We ran SevenNet-0 (machine-learned potential) on Ba4Mg5La in P4/mmm and found that its arithmetic mean of the Voigt and Reuss shear moduli is 7.73 GPa, its Young's modulus (Voigt–Reuss–Hill average) is 20.40 GPa, its elastic stiffness coefficient c11 is 21.67 GPa, its elastic stiffness coefficient c12 is 15.22 GPa, its elastic stiffness coefficient c13 is 17.84 GPa and its elastic stiffness coefficient c33 is 27.17 GPa. We ran r²SCAN on LaCoRhPt3 in Imma (remark: not the ground state) and found that its mean Co–neighbor distance (8 nearest neighbors) is 2.639 angstrom. When V_{Al}⁰ in Ba₂Mg₃Al in R3̄m (24-atom cell, from the pure elements) is calculated with PET-OMat-S (machine-learned potential), the formation enthalpy is 0.4 eV. We ran r²SCAN on Mg₂Cd₄SeTe₅ in Pmm2 and found that its unit-cell edge length a is 4.574 angstrom, its lattice parameter b is 4.575 angstrom and its c is 19.28 angstrom.